Computed values

We ran r2SCAN meta-GGA on the (01-11) face of La4O5Te (space group P-3m1) and found that its surface energy γ is 0.6 J m⁻².

We ran r²SCAN+rVV10 on the (102) face of Mg3Si4O10(O2) (space group Cc) (remark: perhaps lowered by a distortion) and found that its surface energy γ is 1.5 J m⁻².

When the (01-11) face of Cs2Ba2Zn3P4 (space group P-3m1) is calculated with r2SCAN meta-GGA (remark: perhaps lowered by a distortion), the surface energy γ is 0.4 J m⁻².

We ran r2SCAN meta-GGA on the (151) face of Cu5Au4Si (space group Cmmm) and found that its surface energy γ is 1.1 J m⁻².

When the (10-1) face of CuInSi4P4 (space group P1) is calculated with r2SCAN meta-GGA (remark: may be polar), the surface energy γ is 1.1 J m⁻².

We ran r2SCAN meta-GGA on the (11-1) surface of Pb15Zr16TeO48 (space group Cm) and found that its surface energy γ is 1.1 J m⁻².

When the (0001) face of Li2CdTe2 (space group P3m1) is calculated with r²SCAN+rVV10 (remark: may be polar), the surface energy γ is 0.5 J m⁻².

We ran r²SCAN+rVV10 on the (100) surface of LaYSe3 (space group Pnma) and found that its surface energy γ is 0.8 J m⁻².

We ran r²SCAN+rVV10 on the (111) face of ZrTaOs2 (space group Fm-3m) and found that its surface energy γ is 2.7 J m⁻².

We ran r²SCAN+rVV10 on the (01-12) face of BiInF6 (space group R-3) and found that its surface energy γ is 0.3 J m⁻².

We ran r²SCAN+rVV10 on the (21-30) face of SF6 (space group P-3m1) and found that its surface energy γ is 0.1 J m⁻².

When the (100) surface of LaCoAl (space group C2/m) (no spin) is calculated with r2SCAN meta-GGA, the surface energy γ is 0.9 J m⁻².

We ran r2SCAN meta-GGA on the (001) face of PaVO5 (space group Pbcm) and found that its surface energy γ is 0.9 J m⁻².

When the (001) face of LTO La2CuO4 is calculated with r²SCAN+U+rVV10, the surface energy γ is 1.2 J m⁻².

When the (01-13) face of Zr2C (space group P-3m1) is calculated with r2SCAN meta-GGA, the surface energy γ is 1.8 J m⁻².

We ran r2SCAN meta-GGA on the (101) face of HfZrO4 (space group P-4m2) and found that its surface energy γ is 1.3 J m⁻².

We ran r2SCAN meta-GGA on the (111) face of quaternary Heusler MnCoNiSn and found that its surface energy γ is 1.9 J m⁻².

When the (11-1) face of CrSn6Ge6Te13 (space group P1) is calculated with DFT (PBEsol), the surface energy γ is 0.4 J m⁻².

When the (100) face of Ta3Re4Al (space group I4/mmm) is calculated with r2SCAN meta-GGA, the surface energy γ is 3.1 J m⁻².

When the (01-13) face of Zr4CuAl7 (space group P-3m1) is calculated with r2SCAN meta-GGA, the surface energy γ is 1.9 J m⁻².

When the (112) face of RbHf2N3 (space group I4/mmm) is calculated with r2SCAN meta-GGA, the surface energy γ is 1.6 J m⁻².

We ran r2SCAN meta-GGA on the (10-12) face of TaNbC2 (space group P6_3/mmc) and found that its surface energy γ is 2.4 J m⁻².

When the (131) surface of BaAl3 (space group Cmcm) is calculated with r2SCAN meta-GGA, the surface energy γ is 0.8 J m⁻².

We ran r2SCAN meta-GGA on the (011) surface of Ba3SrGe2 (space group P21/m) and found that its surface energy γ is 0.5 J m⁻².